Calculated properties

## Ba2BS6 (P21/c), (001) surface, ending in Ba over S and S
r2SCAN+rVV10 results
Δz of surface Ba (positive away from the slab center): -0.44 Å

## (100)-oriented B1 cerium antimonide surface, CeSb termination above CeSb
r2SCAN+rVV10 results
Δz of surface Sb (positive away from the slab center): 0.04 Å
Δz of surface Ce (positive away from the slab center): -0.08 Å

## (001)-oriented AgLa3Zn2 surface (P4/mmm), a half-occupied layer of Ag termination above La
r2SCAN results
Δz of surface Ag (positive away from the slab center): -0.07 Å

## (001)-oriented AsLaTe surface (Pnma), LaTe termination above As
r2SCAN+rVV10 results
Δz of surface Te (positive away from the slab center): 0.15 Å
Δz of surface La (positive away from the slab center): -0.37 Å

## (010)-oriented F2LiRb surface (C2/c), 2 Rb termination above F
r2SCAN results
Δz of surface Rb (positive away from the slab center): -0.11 Å

## (110)-oriented F5K2PdRb surface (P4/mbm), a half-occupied layer of Rb2F2 termination above K
r2SCAN results
Δz of surface Rb (positive away from the slab center): -0.10 Å
Δz of surface F (positive away from the slab center): 0.02 Å

## Y7In3N2 (Cmmm), (010) surface, ending in Y over In
r2SCAN results
Δz of surface Y (positive away from the slab center): -0.02 Å

## alpha-Sr2V2O7 (P-1), (100) surface, ending in 2 O over O
r2SCAN results
Δz of surface O (positive away from the slab center): -0.11 Å

## (100)-oriented Rh2Sn surface (Pnma), Rh termination above Rh and Sn
r2SCAN results
Δz of surface Rh (positive away from the slab center): -0.26 Å

## EuGe2 (Cmmm), (111) surface, ending in Ge over Eu
r2SCAN results
Δz of surface Ge (positive away from the slab center): -0.08 Å

## (10-1)-oriented AsS2 surface (P21), S termination above S and As2S2
r2SCAN+rVV10 results
Δz of surface S (positive away from the slab center): -0.02 Å

## GdPt4In (F-43m), (110) surface, ending in half a plane of Pt over GdPt2In
r2SCAN results
Δz of surface Pt (positive away from the slab center): -0.32 Å

## B2 FeCo (Pm-3m), (111) surface, ending in half a plane of Fe over Co
r2SCAN results
Δz of surface Fe (positive away from the slab center): -0.14 Å

## (310)-oriented C4GaTi8 surface (I4/m), Ti termination above Ti
r2SCAN results
Δz of surface Ti (positive away from the slab center): 0.01 Å

## Ba2Ca2Bi2O (I4/mmm), (100) surface, ending in Ba2Ca2Bi2O over Ba2Ca2Bi2O
r2SCAN+rVV10 results
Δz of surface Ba (positive away from the slab center): -0.02 Å
Δz of surface Bi (positive away from the slab center): -0.04 Å
Δz of surface O (positive away from the slab center): -0.23 Å

## (10-14)-oriented B2MnO6Zr surface (R-3), O termination above O and MnZrB2O2
r2SCAN+U results
Δz of surface O (positive away from the slab center): -0.12 Å

## (110)-oriented CaSr4Te5 surface (I4/mmm), CaSr4Te5 termination above CaSr4Te5
r2SCAN+rVV10 results
Δz of surface Sr (positive away from the slab center): -0.05 Å
Δz of surface Ca (positive away from the slab center): -0.32 Å

## BaNi2Ga (R-3m), (10-14) surface, ending in Ni over BaGa
r2SCAN results
Δz of surface Ni (positive away from the slab center): -0.47 Å

## (010)-oriented Ba2Ge4Pd5 surface (Cmce), Pd termination above Ba
r2SCAN results
Δz of surface Pd (positive away from the slab center): -0.22 Å

## (11-20)-oriented AlCdSSb surface (R3m), AlCdSSb termination above AlCdSSb
r2SCAN+rVV10 results
Δz of surface Cd (positive away from the slab center): -0.61 Å
Δz of surface S (positive away from the slab center): -0.13 Å
Δz of surface Al (positive away from the slab center): -0.48 Å
Δz of surface Sb (positive away from the slab center): 0.43 Å

## (201)-oriented As3Ba2Ti surface (Cmcm), Ba termination above As
r2SCAN+rVV10 results
Δz of surface Ba (positive away from the slab center): -0.31 Å

## (100)-oriented Al9Ca2Ir3 surface (Cmcm), CaIrAl2 termination above Al
r2SCAN results
Δz of surface Ca (positive away from the slab center): 0.41 Å
Δz of surface Al (positive away from the slab center): -0.05 Å
Δz of surface Ir (positive away from the slab center): -0.16 Å

## claudetite II (arsenic(III) oxide), (001) surface, AsO termination above AsO and O
r2SCAN+rVV10 results
Δz of surface O (positive away from the slab center): 0.00 Å
Δz of surface As (positive away from the slab center): 0.00 Å

## (101)-oriented Cu4MgY5 surface (P4/mmm), a half-occupied layer of YMg termination above Y
r2SCAN results
Δz of surface Y (positive away from the slab center): -0.17 Å
Δz of surface Mg (positive away from the slab center): -0.15 Å

## (110)-oriented Pd2Ti surface (I4/mmm), Pd2Ti termination above Pd2Ti
r2SCAN results
Δz of surface Ti (positive away from the slab center): -0.08 Å
Δz of surface Pd (positive away from the slab center): -0.07 Å

## (110)-oriented MnPt5 surface (C2/m), a half-occupied layer of Mn termination above Pt
r2SCAN results
Δz of surface Mn (positive away from the slab center): -0.20 Å

## (110)-oriented cubic perovskite barium bismuthate surface, a half-occupied layer of O termination above BaBiO
r2SCAN results
Δz of surface O (positive away from the slab center): -0.71 Å

## (101)-oriented dicalcium cuprate surface (Immm), Ca termination above O
r2SCAN results
Δz of surface Ca (positive away from the slab center): -0.25 Å

## (001)-oriented O7SrV3 surface (Pmmn), Sr termination above 2 O, O and 2 V
r2SCAN+U results
Δz of surface Sr (positive away from the slab center): -0.65 Å

## (001)-oriented niobium dioxide surface (C2/m), NbO3 termination above Nb
r2SCAN results
Δz of surface Nb (positive away from the slab center): -0.15 Å

## (11-1)-oriented Ba3Ca2N6Si2 surface (C2/c), a half-occupied layer of Ca termination above N
r2SCAN results
Δz of surface Ca (positive away from the slab center): -0.19 Å

## (103)-oriented Co2HfSi2 surface (I4/mmm), Co termination above Si
r2SCAN results
Δz of surface Co (positive away from the slab center): -0.24 Å